Calculated properties

When the reaction CCTBA → Co2(CO)5(C6H10)* + CO* (CCTBA = dicobalt hexacarbonyl tert-butylacetylene) at a full inhibitor layer of aniline (bound by aniline → C6H6N* + ½ H2; 1.9 per nm²) on bare Ru(0001) surface (cell footprint 1.57 nm², gas pressure set to 10 Pa) is calculated with transition-state theory on optB88-vdW//r²SCAN+rVV10 (remark: not checked against measurements; from a constrained structure, not a true saddle; other bonds change too; the top may be a constrained point on the way into the layer; with estimated vibrations), the log10 of the net turnover frequency in s⁻¹ at 150 °C, neglecting competing reactions is 4.1, the log10 of the net turnover frequency in s⁻¹ at 250 °C, neglecting competing reactions is 4.1 and the log10 of the net turnover frequency in s⁻¹ at 350 °C, neglecting competing reactions is 3.7.
We ran transition-state theory on r²SCAN+rVV10 on the reaction [C8H18O3P]H* + Hf(NMe2)4 → [C8H18O3P]Hf(NMe2)3* + HNMe2 (Hf(NMe2)4 = tetrakis(dimethylamido)hafnium) at a full inhibitor layer of octylphosphonic acid (bound by OctPO3H2 → PC8H18O3* + ½ H2; 5.4 per nm²) on bare W(110) surface (cell footprint 1.48 nm², gas pressure set to 10 Pa) (remark: not checked against measurements; from a constrained structure, not a true saddle; the final products' energy is unknown; with estimated vibrations) and found that its log10 of the net turnover frequency in s⁻¹ at 150 °C, neglecting competing reactions is -101.8, its log10 of the net turnover frequency in s⁻¹ at 250 °C, neglecting competing reactions is -83.7 and its log10 of the net turnover frequency in s⁻¹ at 350 °C, neglecting competing reactions is -71.3.
When Mo(CO)6 adsorbed on chlorinated monoclinic HfO2(-111) slab with a terminal Cl density of 2.3 nm⁻² and a bridging Cl density of 6.9 nm⁻² (lateral cell area: 1.31 nm²) is calculated with transition-state theory on r²SCAN+rVV10 (remark: not checked against measurements; includes the strain of a crowded layer), the base-10 logarithm of the rate constant for desorption of the intact molecule in s⁻¹ at 150 °C is 12.3.
When the reaction Co(CO)3(NO) → O* + C3CoNO3* at a full inhibitor layer of aniline (bound by aniline → C6H6N* + ½ H2; 4.5 per nm²), less one molecule per cell, on bare TiN(100) (1.78 nm² cell) is calculated with r²SCAN+rVV10, the transition-state N–N separation at the reaction centre is 2.63 Å, the transition-state N–O distance (reacting atoms) is 1.85 Å and the transition-state O–Ti distance (reacting atoms) is 3.64 Å.
When tricarbonyl(trimethylenemethane)ruthenium adsorbed on a full inhibitor layer of imidazole (bound by imidazole → C3H3N2* + ½ H2; 6.1 per nm²), less one molecule per cell, on bare Cu(111) (1.48 nm² cell) is calculated with r²SCAN+rVV10, the closest approach of the molecule's O to any inhibitor H atom is 2.40 Å, the vertical position of the precursor's Ru atom relative to the topmost non-hydrogen atom of the unperturbed layer, positive above is 2.4 Å and the Bader charge of the adsorbate is -0.04 e.
When the reaction Ru(tmm)(CO)3 → Ru(tmm)(CO)2* + CO (Ru(tmm)(CO)3 = tricarbonyl(trimethylenemethane)ruthenium) at a full inhibitor layer of (dimethylamino)dimethyl(octyl)silane (bound by SiMe2(nOct)(NMe2) + H* → SiC10H23* + C2H7N; 2.8 per nm²), less one molecule per cell, on amorphous SiO2 with 4.1 OH per nm² (1.45 nm² cell, gas at 10 Pa) is calculated with transition-state theory on optB88-vdW//r²SCAN+rVV10 (remark: not checked against measurements; an unconfirmed saddle; one patch of a glass that a learned potential made; the reference layer relaxed to a lower form; the separated products may be too high; the slab has a lower form; with estimated vibrations), the log10 of the net turnover frequency in s⁻¹ at 150 °C, neglecting competing reactions is -12.7, the log10 of the net turnover frequency in s⁻¹ at 250 °C, neglecting competing reactions is -10.6 and the log10 of the net turnover frequency in s⁻¹ at 350 °C, neglecting competing reactions is -9.1.
We ran r²SCAN+rVV10 on the reaction Ru(tmm)(CO)3 → RuC7H6O3* (in which its C bonds to the surface's O; Ru(tmm)(CO)3 = tricarbonyl(trimethylenemethane)ruthenium) on bare amorphous Al2O3 (1.11 nm² cell) (remark: one patch of a glass that a learned potential made) and found that its d_TS(C–O) of the bond formed in the reaction is 1.89 Å and its lower limit on the imaginary-mode wavenumber at the TS is 95 cm-1.
When the reaction [C4H9S]* + MoCl5 → Cl* + [C4H9S]MoCl4 at a full inhibitor layer of butanethiol (bound by BuSH + NH2* → C4H9S* + NH3; 3.4 per nm²), less one molecule per cell, on Si(100)(2×1) saturated with one NH2/H pair per dimer (all NH2 on one side of the row) (cell footprint 1.18 nm², gas pressure set to 10 Pa) is calculated with transition-state theory on HSE06-D3(BJ)//r²SCAN+rVV10 (remark: not checked against measurements; an unconfirmed saddle; with estimated vibrations), the base-10 logarithm of the unimolecular rate constant from the adsorbed state in s⁻¹ at 400 °C is 5.1.
We ran r²SCAN+rVV10 on the reaction O-H* + Hf(OtBu)4 → O-Hf(OtBu)3* + tBuOH (Hf(OtBu)4 = tetrakis(tert-butoxo)hafnium) on amorphous Si2N2O with 1.7 NH2, 3.4 OH and 3.4 NH per nm² (1.18 nm² cell) (remark: crowded by its periodic images; one patch of a glass that a learned potential made; the slab has a lower form) and found that its Bader charge on the reacting H atom in the transition state is 0.62 e and its Bader charge on the reacting Hf atom in the transition state is 2.67 e.
When the reaction Ru(chd)(cymene·H)* + H2 → RuH(chd)* + cymene·H2 (with further changes of bonds) on amorphous WO3 with 4.1 OH per nm² (a model of tungsten's native oxide), carrying the product of O-H* + Ru(cymene)(chd) → O-Ru(chd)(cymene·H)* (cell footprint 1.46 nm², gas pressure set to 10 Pa) is calculated with transition-state theory on HSE06-D3(BJ)//r²SCAN+rVV10 (remark: not checked against measurements; a lower path may exist; one patch of a glass that a learned potential made; other bonds change too), the log10 of the reverse rate constant in s⁻¹ at 250 °C is 1.4.
When the reaction Ge-H* + MoO2Cl2 → Ge-(MoO2Cl2·H)* on dimerized Ge(100)-(2×1) surface saturated with one H atom per dimer atom (lateral cell area: 1.28 nm²) is calculated with optB88-vdW//r²SCAN+rVV10 (remark: r2SCAN+rVV10 missed its lab check on barriers), the energy barrier with respect to the adsorbed state is 0.72 eV and the apparent barrier (transition state vs. separated reactants) is 0.19 eV.
We ran transition-state theory on r²SCAN+rVV10 on tricarbonyl(trimethylenemethane)ruthenium adsorbed on a full inhibitor layer of aniline (bound by aniline → C6H6N* + ½ H2; 3.9 per nm²), less one molecule per cell, on Mo(110)-(2×1)-O (0.5 ML, threefold hollow sites) (cell footprint 1.82 nm², gas pressure set to 10 Pa) (remark: not checked against measurements; with estimated vibrations) and found that its log10 of the equilibrium fractional coverage by the intact molecule at 250 °C, ignoring reactions is -8.6.
We ran transition-state theory on rev-vdW-DF2//r²SCAN+rVV10 on H2 adsorbed on β-Si3N4(0001) with 6.0 OH and 6.0 NH per nm², carrying the product of Mo(cht)(CO)3 → Mo(cht)(CO)2* + CO (lateral cell area: 1.50 nm²) (remark: not checked against measurements; the precursor's own reaction is doubtful; the slab has a lower form) and found that its base-10 logarithm of the rate constant for desorption of the intact molecule in s⁻¹ at 150 °C is 12.9, its base-10 logarithm of the rate constant for desorption of the intact molecule in s⁻¹ at 250 °C is 12.8, its base-10 logarithm of the rate constant for desorption of the intact molecule in s⁻¹ at 350 °C is 12.8 and its base-10 logarithm of the rate constant for desorption of the intact molecule in s⁻¹ at 450 °C is 12.8.
We ran r²SCAN+rVV10 on the reaction Si(nPr)(OMe)3 → Si(nPr)(OMe)2* + OMe* (with one of the surface's OH pulled off it and onto the Si; Si(nPr)(OMe)3 = trimethoxy(propyl)silane) on hydroxylated ZrO2(-111) in the monoclinic phase, with 4.5 bridging OH/nm² (lateral cell area: 1.33 nm²) (remark: this method missed its lab check on barriers; a higher saddle may lie on the way) and found that its apparent barrier (transition state vs. separated reactants) is -1.63 eV.
When the reaction Mo(PhEt)2 → C16H19Mo* + H* (by C-H scission; Mo(PhEt)2 = bis(ethylbenzene)molybdenum) on bare C54-TiSi2(001) (1.57 nm² cell) is calculated with rev-vdW-DF2//r²SCAN+rVV10 (remark: not checked against measurements; a structure isn't fully relaxed; the slab has a lower form), the reaction energy before product desorption, relative to the separated reactants is -2.88 eV.